gas-phase dissociative ionization e⁻ + MeCpH → C5H5 (SMILES [C]1=CC=CC1) + CH3⁺ + 2 e⁻, parent molecule: 1-methylcyclopentadiene
functional: CCSD(T)//ωB97X-D3(BJ)
thermochemical threshold energy at 0 K: 14.38 eV

hydrogen-occupied oxygen vacancy (one H) in a-In-Ga-Zn-O, metal atomic ratio In:Ga:Zn = 3:2:1
functional: HISS
remark: a learned potential made the glass; not checked against measurements; in r2SCAN it would probably ionise first at some sites
standard deviation over sites of the lowest single-hop barrier (charge +1, from H on metal to a hydroxyl): 0.55 eV
standard deviation over sites of the lowest single-hop barrier (charge +1, H moves among the metals): 0.82 eV

clean (111) surface of aluminum, Zr atom (bonded to 4 Cl, and to 4 Al of the surface) of intact adsorbed ZrCl4, adsorption density 0.91 nm⁻²
functional: r2SCAN+rVV10
shortest bond length Zr-Cl: 2.39 Å
longest bond length Zr-Cl: 2.59 Å
shortest bond length Zr-Al (to the surface): 2.89 Å
longest bond length Zr-Al (to the surface): 3.24 Å
height above the adsorbate-free surface's top heavy atom: 2.5 Å

amorphous InGaZnO4 of low density (4.75 g/cm³), In atom (bonded to 4 O; to 5 O without the defect; 2.59 Å from the defect) at an O vacancy holding two H (charge +2; as one H on metal and a hydroxyl; the missing O was bonded to 2 In, 1 Ga and 1 Zn; nearest metals Zn at 2.0 Å, Ga at 2.1 Å, In at 2.6 Å, In at 2.7 Å and Ga at 3.3 Å)
functional: LAK on r2SCAN geometries
remark: such values missed their lab check, which had only other elements; a learned potential made the glass
quadrupole coupling C_Q of ¹¹⁵In: 388 MHz

AlN (wurtzite), Y content 33.3% of cation sites, (0001) film, -3% epitaxial strain, one Al₃₂Y₁₆N₄₈ SQS supercell
functional: r2SCAN+rVV10
remark: not checked against measurements
longitudinal sound speed along c at open circuit: 8.41 km/s

AlAs, point defect C_As, 1E20 defects/cc, defect charge -1, free-carrier scattering off
functional: PBEsol (partly with r2SCAN force constants) + T-matrix and Boltzmann transport
remark: the same calculation in r2SCAN missed its lab check on dopants that give free carriers
mean phonon-defect scattering rate from the mass change alone (0.5 THz): 0.013 ns⁻¹
mean phonon-defect scattering rate from the mass change alone (1 THz): 0.22 ns⁻¹
mean phonon-defect scattering rate from the mass change alone (1.5 THz): 1.2 ns⁻¹
mean phonon-defect scattering rate from the mass change alone (2 THz): 4.6 ns⁻¹
mean phonon-defect scattering rate from the mass change alone (3 THz): 37 ns⁻¹
mean phonon-defect scattering rate from the mass change alone (4 THz): 84 ns⁻¹

HF₂⁻-induced Si–H bond rupture in SiH(SiH₃)₂-H (a molecular model of silicon) in aqueous media, associative attack at 1 molar etchant, with 4 more water molecules included explicitly
functional: ωB97M-V/C-PCM//B3LYP-D4
remark: this method missed its lab check; the change with temperature is unreliable
log10 of the Eyring rate per bond in s⁻¹ (80 °C, 1 mol/L of etchant): -0.3

amorphous Ta₂O₅ with 4.7 OH/nm², reaction OH* + AcOH → OAc* + H2O (AcOH = acetic acid), 10 Pa gas pressure, 1.27 nm² cell
functional: transition-state theory on rev-vdW-DF2//r2SCAN+rVV10
remark: this method missed its lab check on sticking probabilities; an approximate top, which may be no true saddle; an upper limit; one patch of a glass that a learned potential made; the slab has a lower form; with estimated vibrations
log10 of the net rate per site in s⁻¹, ignoring competing reactions (150 °C): 3.8
log10 of the net rate per site in s⁻¹, ignoring competing reactions (250 °C): 4.5
log10 of the net rate per site in s⁻¹, ignoring competing reactions (350 °C): 4.4
log10 of the net rate per site in s⁻¹, ignoring competing reactions (450 °C): 4.3